{"formula": "clean Ru(0001)", "case": "reaction Ru(tmm)(CO)3 → Ru(tmm)(CO)2* + CO* (Ru(tmm)(CO)3 = tricarbonyl(trimethylenemethane)ruthenium) at a full inhibitor layer of imidazole (bound by imidazole → C3H3N2* + ½ H2; 4.4 per nm²), less one molecule per cell,, supercell area of 1.57 nm²", "xc": "r2SCAN+rVV10", "remark": "not checked against measurements; the inhibitors move aside, over an unknown barrier", "reaction energy before product desorption, relative to the separated reactants [eV]": -0.54}
{"formula": "amino-functionalized HfO2(001) (monoclinic phase, μ-NH2 coverage 3.8/nm², μ-OH coverage 3.8/nm²)", "case": "reaction [C6H6N]* + MoO2Cl2 → Cl* + [C6H6N]MoO2Cl at a full inhibitor layer of aniline (bound by aniline + NH2* → C6H6N* + NH3; 3.8 per nm²), less one molecule per cell,, supercell area of 1.06 nm²", "xc": "HSE06-D3(BJ)//r2SCAN+rVV10", "remark": "not checked against measurements; in the adsorbed product the ligand only bridges to the surface; the slab has a lower form", "reaction energy before product desorption, relative to the separated reactants [eV]": -1.47}
{"formula": "TiN(111) with the next layer's N sites all occupied by O, H on one in three O, and the product of MoO2Br2 reacting at O-H* to give O-MoO2Br* and HBr", "case": "reaction MoO2Br* + H2 → MoHOBr(OH)*, supercell area of 0.93 nm²", "xc": "optB88-vdW//r2SCAN+rVV10", "remark": "not checked against measurements; other bonds change too; the reference surface relaxed to a lower form", "reaction energy before product desorption, relative to the separated reactants [eV]": 0.28}
{"formula": "W(110) surface covered by half a monolayer of oxygen on triply coordinated sites in a (2×1) pattern", "case": "reaction Ru(EtCp)2 → C14H17Ru* + H* (by C-H scission, on the surface's metal atoms; Ru(EtCp)2 = bis(ethylcyclopentadienyl)ruthenium), supercell area of 1.13 nm²", "xc": "rev-vdW-DF2//r2SCAN+rVV10", "remark": "not checked against measurements", "reaction energy before product desorption, relative to the separated reactants [eV]": -1.13}
{"formula": "α-cristobalite SiO2(101) with 4.9 Si-H per nm²", "case": "reaction Si-H* + Hf(MeCp)2Me(OMe) → Si-OMe* + HfH(MeCp)2Me (Hf(MeCp)2Me(OMe) = methoxo(methyl)bis(methylcyclopentadienyl)hafnium), 1.63 nm² cell", "xc": "rev-vdW-DF2//r2SCAN+rVV10", "remark": "not checked against measurements", "reaction energy before product desorption, relative to the separated reactants [eV]": -0.12, "reaction energy from the separated reactants to the separated products [eV]": 0.36, "reaction energy for desorption of the gaseous product [eV]": 0.48}